Computed values

When tetragonal HfTiCoSi₂ (#119) is calculated with DFT-PBEsol (remark: without LO-TO splitting), the highest optical phonon frequency at Γ is 550 1/cm.

We ran rev-vdW-DF2 on monoclinic NbNO₂F₆ (#12) and found that its calculated minimum direct energy gap is 3.537 eV.